compound  theory  remark  result
ruthenium dioxide (110)/platinum diselenide monolayer contact  r²SCAN+rVV10  -  work of adhesion W_adh for rigid separation 0.453 J m-2; vertical distance between the monolayer and the surface 2.20 angstrom; work function Φ of the contact 5.46 eV; shift of the vacuum level caused by the 2D overlayer -0.178 eV
film of orthorhombic SrNbO3(100) on cubic uranium trioxide (110), fit 2  r²SCAN+rVV10 with HSE06 band edges  this method failed a lab check: a barrier's change between two metals on one substrate  electron barrier height 0.424 eV; hole barrier height 1.91 eV
Im-3m Ta(100) on I41/a ZrGeO4(001)  r²SCAN+rVV10 with HSE06 band edges  this method failed a lab check: a barrier's change between two metals on one substrate  electron barrier height 0.658 eV; hole barrier height 5.16 eV
junction between Ga0.25In0.75As and Ga0.875In0.125As, coherently strained to (110)-oriented In0.875Al0.125P  HSE06 with spin–orbit coupling  -  conduction-band offset (Ga0.875In0.125As minus Ga0.25In0.75As) 0.0909 eV; valence-band offset (Ga0.25In0.75As minus Ga0.875In0.125As) 0.0889 eV; computed bandgap of Ga0.25In0.75As 0.490 eV; computed bandgap of Ga0.875In0.125As 0.670 eV